Calculated properties

When Si replacing B in K₄B₁₀O₁₅(OH)₄ (space group #15) (at (0.04, 0.34, 0.83), Wyckoff 8f, defect E_form minimized over allowed chemical potentials) is calculated with r²SCAN with HSE06 band edges (remark: further charges may be stable), the formation energy with the Fermi level at midgap is 1.64 eV.
We ran r²SCAN+rVV10 with HSE06 band edges on the Bi vacancy in BiInS₃ (space group #11) and found that its PL band width W(300 K) for electron capture by the +2 state is 0.42 eV.
When the (010) surface of P2S7 (space group P21/c) (ending in S over S, S, S and S, from the bulk band edges) is calculated with HSE06 hybrid DFT, the IP is 6.77 eV.
We ran r²SCAN with HSE06 band edges on a Hf self-interstitial in ordered Hf₀.₇₅Zr₀.₂₅O₂ (space group #121) (remark: further charges may be stable) and found that its E(4+/2+) - E_VBM is 4.00 eV, its E_CBM - E(4+/2+) is 2.15 eV, its E(2+/+) - E_VBM is 4.58 eV, its E_CBM - E(2+/+) is 1.57 eV, its E(+/0) - E_VBM is 4.61 eV and its donor ionization energy (+/0) is 1.54 eV.